Computed values

r²SCAN predicts that trigonal AuInSe₂ [P3m1] has a density of states within about 0.2 eV of the Fermi level of 0.171 states/eV per atom. LDA predicts that a sheet of SnSe has an ionization energy of 4.39 eV. GGA-PBE gives trigonal HgO (mercury(II) oxide) [P3₁21] a bulk modulus of 18 GPa. Experimentally, HgO (Pnma) has a bulk modulus of 44 GPa. GFN1-xTB (tight binding) gives tetragonal GeTi₃O₈ [P4̄m2] (remark: doubtful: it relaxed to a cell whose proportions differ from the given one's by over 8%) a theoretical band gap of 1.71 eV.